Calculated properties

At the PBE+U level, Co2Ru2O7 (Fd-3m, cubic) shows a cell volume per atom of 11.0 A^3/atom.